Simulation summary

r²SCAN+rVV10 run on Cs2EuH4 (I4/mmm) finished: formation energy = -0.42 eV per atom
r2SCAN run on CuLi6F8 (#139) finished: formation energy = -2.86 eV per atom
r2SCAN run on LaRu2GeP (I4mm) finished: formation energy = -0.97 eV per atom
r2SCAN run on Zn4Cu7Pd (#2) finished: formation energy = -0.12 eV per atom
r²SCAN+rVV10 run on CrY6Te2 (#189) finished: formation energy = -0.67 eV per atom
r²SCAN+U run on Cr2MnPbO8 (#12) finished: formation energy = -1.78 eV per atom
r²SCAN+rVV10 run on C10H6F4I2N2S (#2) finished: formation energy = -0.28 eV per atom
r²SCAN+U run on MgCr2O9P2 (#62) finished: formation energy = -2.57 eV per atom
r2SCAN run on Ca2HfZrP4 (P2/m) finished: formation energy = -1.47 eV per atom
r²SCAN+U run on Np2Sr2O7 (#11) finished: formation energy = -3.38 eV per atom
r2SCAN run on AuCu2Pd5 (#139) finished: formation energy = -0.07 eV per atom
r²SCAN+rVV10 run on YLaCs2Se4 (#164) finished: formation energy = -2.06 eV per atom
r2SCAN run on La6Cu8P8O3 (C222) finished: formation energy = -1.43 eV per atom
r2SCAN run on Ti5Nb2Mo5 (C2/m) finished: formation energy = -0.10 eV per atom
r²SCAN+rVV10 run on Ba3PBr2 (#70) finished: formation energy = -1.89 eV per atom
r2SCAN run on Y2Zn16Ga (R3m) finished: formation energy = -0.28 eV per atom
r2SCAN run on Cu3Ti2Si (#194) finished: formation energy = -0.37 eV per atom
r²SCAN+rVV10 run on LiPu2Br6 (P-31m) finished: formation energy = -1.85 eV per atom
r2SCAN run on SnInCa2 (#123) finished: formation energy = -0.64 eV per atom
r2SCAN run on TiLi11P5 (#8) finished: formation energy = -0.83 eV per atom
r²SCAN+U run on LaCrAs2O8 (#164) finished: formation energy = -2.18 eV per atom
r2SCAN run on ScZr2Cu3 (P4/mmm) finished: formation energy = -0.16 eV per atom
r2SCAN run on HfZnF6 (#148) finished: formation energy = -3.51 eV per atom
r2SCAN run on PtTi3C (#63) finished: formation energy = -0.90 eV per atom